Calculated properties

At the HISS level, a Ge-site vacancy close to the SiO₂/Si₀.₂₅Ge₀.₇₅(001) interface with relaxed Si₀.₂₅Ge₀.₇₅ (4.7 Å into Si₀.₂₅Ge₀.₇₅ from interface 2, local environment 3 Ge + 1 Si) (remark: one site in one model; one charge is only metastable; includes a wider rearrangement of the stack; not converged with the cell's size; the same calculation in HSE06 missed its lab check) shows a transition level above valence band of Si0.25Ge0.75 (-3/-4) of 1.53 eV.